r2SCAN+rVV10 gives bare Rh(111) following chlorine adsorption, 12.1 × 10¹⁴ cm⁻² Cl added (0.75 nm² surface cell) (remark: a rebuilt layer, which a real surface needn't reach; from a provisional projection; r2SCAN+rVV10's magnetism here may be an artefact) an ICOHP(Cl-Rh), mean for added Cl bonded to 2 Rh of -2.33 eV and a mean ICOBI per Cl–Rh bond, added Cl with 2 Rh neighbours of 0.35.